First-principles data

Crystal & Symmetry & System & Theory & Remark & Electron effective mass m* [m0] \\
\hline
AgGaP2S6 & C2 & - & DFT-LDA & - & 0.32 \\
Hf2ZrSnO8 & P-42m & - & DFT (r2SCAN) & doubtful: two programs disagree under PBEsol & 1.31 \\
BSe & Fmm2 & two-dimensional (2D) nanosheet, 4-layer & rVV10 & doubtful & 0.33 \\
SnGe$_{2}$Si$_{5}$ & I$\bar{4}$2m & - & TASK & - & 0.29 \\